Simulation summary

SiH2Cl2* → SiHCl2* + H* on the Si-terminated C54-TiSi2(111) surface / harmonic transition-state theory on RPBE//rev-vdW-DF2 (remark: no saddle, as the path falls straight to the products) / log10 k_b (s⁻¹ per site, unit coverages) at 300 °C: 9.5 / log10 of the reactive sticking coefficient at 300 °C: -6.4